Calculated properties

CuZnSb2 (Amm2) by r2SCAN → worst-axis resistivity scaling figure of merit ρ_0 × λ 87.8 ×10⁻¹⁶ Ω m²
MgVP2O7 (P-1) by r2SCAN+U → V_zz at the Mg nucleus 1.24 ×10²¹ V/m², EFG asymmetry parameter η at the Mg site 0.39, Mg quadrupolar coupling magnitude 5.96 MHz, highest ν_NQR(Mg) 1.74 MHz, V_zz at the V nucleus 2.94 ×10²¹ V/m², EFG asymmetry parameter η at the V site 0.25
CsIrCl6 (R-3m) by HSE06 → calculated bandgap 0.5 eV
Cs3Ac(AsO4)2 (P-3m1) by r2SCAN → energy above the ground-state hull 1 meV/atom, cohesive energy per atom 4.63 eV/atom, ρ 5.13 g/cm^3, ΔH_f (incl. SOC) -2.194 eV/atom